We ran LAK on r2SCAN geometries on an O atom (bonded to 1 In and 2 Ga; 3.46 Å from the defect) at an O vacancy holding one H (charge +1; as H on metal; the missing O was bonded to 2 Ga and 1 Zn; nearest metals Ga at 1.9 Å, Zn at 2.4 Å, Ga at 2.9 Å, Ga at 3.0 Å and In at 3.5 Å) in InGaZnO<sub>4</sub> with an amorphous structure (remark: such values missed their lab check; a learned potential made the glass) and found that its ¹⁷O C_Q is 4.34 MHz.